First-principles data

Q: What does r²SCAN give for TaCoAl (P-62m)?
A: The ΔE_f is -0.33 eV/atom.

Task: estimate the BEEF-vdW result for Co₃Ni₃Ge₂Si₄ (Pm) (remark: doubtful: it includes the strain energy of another functional's geometry).
Answer: ΔE_f -0.30 eV/atom

Q: What does PET-OMat-S (machine-learned potential) give for Hg3Mn4S3Te4 (R3m)?
A: The ΔE_f is -0.18 eV/atom.

Q: What does DFT-LDA give for C₂₀H₁₂I₂N₄O₄ (Cc) (remark: doubtful: it includes the strain energy of another functional's geometry)?
A: The ΔE_f is -0.18 eV/atom.